{"formula": "Ba2 Ir1 Pt1 Se6", "sg": "Fm-3m, cubic", "case": "at 2 GPa", "xc": "HSE06 hybrid DFT", "calculated E_gap [eV]": 0.00}
{"formula": "B6 Mn23", "sg": "Fm-3m, cubic", "case": "at 1.5 GPa", "xc": "r2SCAN meta-GGA", "remark": "doubtful", "density of electronic states g(E) within roughly 0.4 eV on either side of the Fermi level [states/eV per atom]": 0.722, "near-EF spin polarization [%]": 4.35, "largest on-site spin moment [Bohr magnetons]": 3.476}
{"formula": "H1 Li1 Se1 Zn1", "sg": "R-3m, rhombohedral", "xc": "r²SCAN+rVV10", "calculated E_gap [eV]": 2.72}
{"formula": "Ir7 Zn1", "sg": "Fm-3m, cubic", "xc": "r2SCAN meta-GGA", "ΔHf [eV per atom]": -0.05}
{"formula": "In3 Mn2 Ni1", "sg": "P4/mmm, tetragonal", "xc": "PBEsol+SOC", "net spin moment [μB/atom]": 1.09}
{"formula": "Cu4 Si1", "sg": "I4/m, tetragonal", "case": "-0.5% uniaxial strain along [110]", "xc": "HSE12", "calculated E_gap [eV]": 0.00}
{"formula": "Ti2PtAl3", "sg": "P63/mmc", "case": "+3% biaxial strain in the (0001) plane, other dimensions held", "xc": "MS-B86bl", "remark": "doubtful", "net spin moment [μB/atom]": 0.46}
{"formula": "Co2 Fe5 Pt1", "sg": "R3m, rhombohedral", "case": "+4.5% biaxial strain in the (0001) plane", "xc": "DFT (PBEsol)", "a [Å]": 4.219, "lattice constant c [Å]": 19.42, "crystallographic density Dx [g/cm³]": 9.854, "average nearest-neighbor distance ⟨dNN⟩ [Å]": 2.365, "shortest Pt–X distance (X in the first shell) [Å]": 2.504, "d_max from Pt to its first coordination shell [Å]": 2.925}
{"formula": "α-MoB", "case": "at 4 GPa", "xc": "r2SCAN meta-GGA", "density of electronic states g(E) within roughly 0.2 eV on either side of the Fermi level [states/eV per atom]": 0.307}
{"formula": "Co1 Fe1 In1", "sg": "I4mm, tetragonal", "xc": "DFT-LDA", "remark": "without LO-TO splitting", "maximum zone-center phonon frequency (no LO-TO splitting) [cm^-1]": 262}
{"formula": "Al3 Fe1 Ru4", "sg": "P4/mmm, tetragonal", "xc": "r2SCAN meta-GGA", "ΔHf [eV per atom]": -0.56}
{"formula": "Co1 Fe1 Se1", "sg": "P-3m1, trigonal", "xc": "DFT-LDA", "cell volume per atom [Å3/atom]": 14.3}
{"formula": "Al1 Fe1 La2 O6", "sg": "C2/m, monoclinic", "xc": "DFT (PBEsol)", "cell volume per atom [Å3/atom]": 11.4}
{"formula": "Ag1 Au4 Sn3 Sr2", "sg": "P-4m2, tetragonal", "case": "-1% biaxial strain in the (001) plane", "xc": "HSE06 hybrid DFT", "density of electronic states g(E) within roughly 0.2 eV on either side of the Fermi level [states/eV per atom]": 0.306, "E(ε) − E(0) [meV atom⁻¹]": 0.967, "mean biaxial stress (tension positive) [GPa]": -0.687}
{"formula": "Li2 Na2 O2 S2 Zr1", "sg": "C2/m, monoclinic", "xc": "r2SCAN meta-GGA", "directional harmonic mean hole mass ⟨1/mh*⟩⁻¹ [mₑ]": 0.670}
{"formula": "Bi12HfO20", "sg": "I23", "case": "+1.2% biaxial strain in the (001) plane", "xc": "DFT (PBEsol)", "cell volume per atom [Å3/atom]": 16.3}
{"formula": "Co1 Fe1 Mn1", "sg": "Pnma, orthorhombic", "case": "-1% uniaxial strain along [010]", "xc": "MACE-MPA-0 (machine-learned potential)", "E(ε) − E(0) [meV atom⁻¹]": 1.059, "uniaxial tensile stress (negative in compression) [GPa]": -3.216}
{"formula": "ordered In₀.₅Ga₀.₅S₀.₅Se₀.₅", "sg": "Pmn2₁, orthorhombic", "case": "+1% biaxial strain in the (001) plane", "xc": "GW (G₀W₀@PBEsol)", "calculated E_gap [eV]": 2.22}
{"formula": "Ag1 Ca1 I1 Te1", "sg": "R-3m, rhombohedral", "xc": "PET-MAD-S 1.6+D3(BJ) (machine-learned potential)", "lowest optical-branch frequency at the BZ center (negative for an imaginary mode) [cm^-1]": 20.69}
{"formula": "Al1 Hg1 Zr2", "sg": "I4/mmm, tetragonal", "xc": "RPA@r²SCAN", "ΔHf [eV per atom]": -0.34}
{"formula": "Bi2 Co2 In1", "sg": "P2₁/m, monoclinic", "xc": "PET-OMat-S (machine-learned potential)", "ΔHf [eV per atom]": 0.21}
{"formula": "Se2 Ta1", "sg": "R-3m, rhombohedral", "xc": "DFT-LDA", "density of electronic states g(E) within roughly 0.2 eV on either side of the Fermi level [states/eV per atom]": 0.564, "avg. Fermi velocity vF [10⁵ m/s]": 4.803}
{"formula": "Ba2 Bi1 K1 O5", "sg": "Immm, orthorhombic", "case": "-1.5% biaxial strain in the (010) plane", "xc": "DFT (PBEsol)", "cell volume per atom [Å3/atom]": 18.2}
{"formula": "hexagonal SrNiO₃", "sg": "P6₃/mmc, hexagonal", "case": "at 9 GPa", "xc": "HSE06 hybrid DFT", "relative volume change [%]": -7.123}
{"formula": "CdInPS", "sg": "R3m", "xc": "HSE06 hybrid DFT", "incompressibility [GPa]": 65}
{"formula": "Bi1 Ge1 Li1 S3", "sg": "P3m1, trigonal", "xc": "MS2", "ΔHf [eV per atom]": -0.59}
{"formula": "Ca1 Cu2 Se3 Si1 Te1", "sg": "Amm2, orthorhombic", "case": "Cm order with 41% unlike pairs", "xc": "r2SCAN meta-GGA", "calculated E_gap [eV]": 1.27}
{"formula": "MnHfF6", "sg": "Fm-3m", "case": "spins parallel", "xc": "LDA+U", "cell volume per atom [Å3/atom]": 16.5}
{"formula": "FeNiB2", "sg": "Imma", "xc": "DFT-LDA", "net spin moment [μB/atom]": 0.17}
{"formula": "TiAgCuAl", "sg": "F-43m", "xc": "HSE06 hybrid DFT", "ΔHf [eV per atom]": -0.13}
{"formula": "Ag4 Pd5", "sg": "I4/m, tetragonal", "xc": "PBEsol+DMFT", "largest persistent d-electron local moment in the paramagnet [Bohr magnetons]": 0.066, "largest instantaneous d-shell magnetic moment [Bohr magnetons]": 0.669, "quasiparticle mass enhancement": 1.098}
{"formula": "Co5 Ir1", "sg": "C2/m, monoclinic", "xc": "SevenNet-l3i5 (machine-learned potential)", "lowest optical-branch frequency at the BZ center (negative for an imaginary mode) [cm^-1]": 72.69}